PBEsol+D3(BJ) gives InGa5P6 in Cm a computed band gap of 1.02 eV.